Computed values

At the DFT (r2SCAN) level, IrCsTe2 (No. 166) (under uniaxial strain of +1.5% in the [0001] direction) shows a strain energy per atom of 1.084 meV atom⁻¹ and a longitudinal stress in uniaxial tension (+) or compression (−) of 0.745 GPa.
According to GFN1-xTB (tight binding), ordered Si0.5Ge0.5 (No. 187) ((0001) plane strained biaxially by +1%) has a strain energy per atom of 2.292 meV atom⁻¹ and a mean in-plane normal stress in the tension-positive convention of 1.550 GPa.
At the DFT (LDA) level, ordered Sn0.25Si0.75 (No. 59) ((010) plane strained biaxially by -2.25%) shows a strain energy per atom of 12.05 meV atom⁻¹ and a mean in-plane normal stress in the tension-positive convention of -3.573 GPa.
According to DFT-PBEsol, Pb2CdS3 (No. 71) ((001) plane strained biaxially by -0.8%) has a strain energy per atom of 1.096 meV atom⁻¹ and a mean in-plane normal stress in the tension-positive convention of -0.933 GPa.
According to DFT (r2SCAN), germanium oxide (No. 46) (under uniaxial strain of +1% in the [100] direction) has a strain energy per atom of 0.298 meV atom⁻¹ and a longitudinal stress in uniaxial tension (+) or compression (−) of 0.513 GPa.
According to optB88-vdW, Mg4KSb3 (No. 166) ((0001) plane strained biaxially by +3%) has a strain energy per atom of 12.94 meV atom⁻¹ and a mean in-plane normal stress in the tension-positive convention of 2.146 GPa.
At the DFT (r2SCAN) level, ordered ZnS0.2Se0.8 (No. 160) ((11-20) plane strained biaxially by +2.4%) shows a strain energy per atom of 10.01 meV atom⁻¹ and a mean in-plane normal stress in the tension-positive convention of 2.965 GPa.
At the AM05 level, zinc-blende gallium(III) arsenide (strained +6.75% in shear between [001] and [110]) shows a strain energy per atom of 18.46 meV atom⁻¹ and a shear stress σ_s of 3.658 GPa.
At the DFT (r2SCAN) level, TlCdCsCl6 (No. 149) ((0001) plane strained biaxially by +1.5%) shows a strain energy per atom of 1.476 meV atom⁻¹ and a mean in-plane normal stress in the tension-positive convention of 0.453 GPa.
According to DFT-PBEsol, KRb2CsS2 (No. 115) (under uniaxial strain of +1.2% in the [100] direction) has a strain energy per atom of 0.300 meV atom⁻¹ and a longitudinal stress in uniaxial tension (+) or compression (−) of 0.212 GPa.
According to PET-OMat-S+D3(BJ) (machine-learned potential), tellurium disulfide (No. 164) ((0001) plane strained biaxially by -3%) has a strain energy per atom of 17.62 meV atom⁻¹ and a mean in-plane normal stress in the tension-positive convention of -3.849 GPa.
At the DFT-PBEsol level, rhombohedral germanium monotelluride (+1% strain along the [1-100] axis, no transverse cell relaxation) shows a strain energy per atom of 0.848 meV atom⁻¹ and a longitudinal stress in uniaxial tension (+) or compression (−) of 1.027 GPa.
According to DFT-PBEsol, TaHfScO6 (No. 102) (under uniaxial strain of +4.5% in the [100] direction) has a strain energy per atom of 10.25 meV atom⁻¹ and a longitudinal stress in uniaxial tension (+) or compression (−) of 6.385 GPa.
At the DFT-PBEsol level, CdBaOPo (No. 186) ((10-10) plane strained biaxially by +1.5%) shows a strain energy per atom of 2.237 meV atom⁻¹ and a mean in-plane normal stress in the tension-positive convention of 0.831 GPa.
At the DFT (LDA) level, LiYS2 (I41/amd) (-1.6% biaxial strain in the (001) plane) shows a strain energy per atom of 6.479 meV atom⁻¹ and a mean in-plane normal stress in the tension-positive convention of -3.405 GPa.
According to OFR2, ZrAl3-type InPd3 ((100) plane strained biaxially by +1%) has a strain energy per atom of 1.308 meV atom⁻¹ and a mean in-plane normal stress in the tension-positive convention of 1.782 GPa.
At the DFT (r2SCAN) level, Ti3HfSi2C6 (No. 156) ((0001) plane strained biaxially by -1.5%) shows a strain energy per atom of 6.265 meV atom⁻¹ and a mean in-plane normal stress in the tension-positive convention of -5.420 GPa.
At the DFT-PBEsol level, Ruddlesden–Popper Ti3Sr4O10 ((110) plane strained biaxially by +0.8%) shows a strain energy per atom of 1.582 meV atom⁻¹ and a mean in-plane normal stress in the tension-positive convention of 2.510 GPa.
At the DFT-PBEsol level, D03 triiron silicide (-2.4% strain along the [001] axis, no transverse cell relaxation) (remark: doubtful) shows a strain energy per atom of 6.485 meV atom⁻¹.
According to DFT (LDA), GaBNAs (No. 187) (ε_biax = +1% in the (0001) plane, all other strains zero) has a strain energy per atom of 5.074 meV atom⁻¹ and a mean in-plane normal stress in the tension-positive convention of 5.114 GPa.
According to PET-OMat-S (machine-learned potential), ZrHfNbN3 (P3m1) (-1.5% biaxial strain in the (0001) plane) has a strain energy per atom of 5.046 meV atom⁻¹ and a mean in-plane normal stress in the tension-positive convention of -4.560 GPa.
At the SevenNet-l3i5+D3(BJ) (machine-learned potential) level, Mg5CaP4 (No. 164) (ε_biax = +2.4% in the (0001) plane, all other strains zero) shows a strain energy per atom of 11.82 meV atom⁻¹ and a mean in-plane normal stress in the tension-positive convention of 3.780 GPa.
According to DFT-PBEsol, 2H-ScCuO2 (P63/mmc) (+2% uniaxial strain along [0001], other dimensions held) (remark: doubtful: two programs disagree under PBEsol) has a strain energy per atom of 5.942 meV atom⁻¹.
According to MACE-MPA-0 (machine-learned potential), ordered Ga0.5Al0.5N (No. 166) (under uniaxial strain of +2.25% in the [0001] direction) has a strain energy per atom of 6.893 meV atom⁻¹ and a longitudinal stress in uniaxial tension (+) or compression (−) of 10.89 GPa.
According to r2SCAN+rVV10, SnGaSe3 (No. 162) (ε_biax = +1.5% in the (0001) plane, all other strains zero) has a strain energy per atom of 4.887 meV atom⁻¹ and a mean in-plane normal stress in the tension-positive convention of 2.029 GPa.
At the Stillinger-Weber (force field) level, ZnCd3Se3Te (No. 8) (under uniaxial strain of -0.75% in the [100] direction) shows a strain energy per atom of 0.355 meV atom⁻¹ and a longitudinal stress in uniaxial tension (+) or compression (−) of -0.560 GPa.
According to DFT (r2SCAN), BiAlO3 (No. 12) ((001) plane strained biaxially by +1%) has a strain energy per atom of 1.276 meV atom⁻¹ and a mean in-plane normal stress in the tension-positive convention of 1.687 GPa.
At the OFR2 level, 2H-barium nickelate (under uniaxial strain of -2% in the [0001] direction) shows a strain energy per atom of 4.241 meV atom⁻¹ and a longitudinal stress in uniaxial tension (+) or compression (−) of -5.154 GPa.
At the MACE-MPA-0 (machine-learned potential) level, RhZnScO4 (No. 74) ((100) plane strained biaxially by +0.75%) shows a strain energy per atom of 0.904 meV atom⁻¹ and a mean in-plane normal stress in the tension-positive convention of 1.635 GPa.
At the optB86b-vdW level, Sb2S2Se (R-3m) (-0.75% biaxial strain in the (0001) plane) (remark: doubtful) shows a strain energy per atom of 0.913 meV atom⁻¹.
According to rSCAN, Rb2NaP (P63/mmc) (-0.75% biaxial strain in the (0001) plane) has a strain energy per atom of 0.547 meV atom⁻¹ and a mean in-plane normal stress in the tension-positive convention of -0.274 GPa.
According to DFT (r2SCAN), antiperovskite SnSr3O (No. 221) ((001) plane strained biaxially by +1.2%) has a strain energy per atom of 2.556 meV atom⁻¹ and a mean in-plane normal stress in the tension-positive convention of 1.218 GPa.